Simulation summary

Ni₂PtAl₃ (space group Cmmm, orthorhombic) / r2SCAN / lowest optical phonon at the zone centre (negative if imaginary): 94.36 cm⁻¹
Mo₄CoP (space group I422, tetragonal) / PET-OMat-S (machine-learned potential) / lowest optical phonon at the zone centre (negative if imaginary): 109.0 cm⁻¹
PdSi (space group P4/nmm, tetragonal) / HSE06 / lowest optical phonon at the zone centre (negative if imaginary): 139.1 cm⁻¹
stannite-type Cu₂HgSnS₄, -2.4% uniaxial strain parallel to [100] / r2SCAN / lowest optical phonon at the zone centre (negative if imaginary): 43.03 cm⁻¹
kagome FeGe, +3% isotropic strain within the (101̄0) plane / HSE06 / lowest optical phonon at the zone centre (negative if imaginary): 88.89 cm⁻¹
Pt₅AlSi (space group P4/mmm, tetragonal) / PET-OMat-S (machine-learned potential) / lowest optical phonon at the zone centre (negative if imaginary): 63.77 cm⁻¹
LaBN₂ (space group R3̄m, rhombohedral), -0.75% isotropic strain within the (101̄0) plane / PBEsol / lowest optical phonon at the zone centre (negative if imaginary): 209.2 cm⁻¹ / mean lattice thermal conductivity at 300 K: 16.78 W/(m K) / lattice thermal conductivity across the c axis at 300 K: 16.54 W/(m K) / lattice thermal conductivity along the c axis at 300 K: 17.26 W/(m K) / mean lattice thermal conductivity at 300 K with a single isotope of each element: 16.83 W/(m K)
CdSc₂Ag (space group P4/mmm, tetragonal) / r2SCAN / lowest optical phonon at the zone centre (negative if imaginary): 82.35 cm⁻¹